DFT results

r²SCAN predicts that AlAsGa2N2 (space group Cm) (at the lattice parameters of Ga2AlN2P) has a density of electronic states g(E) within roughly 0.2 eV on either side of the Fermi level of 0.030 states/eV per atom.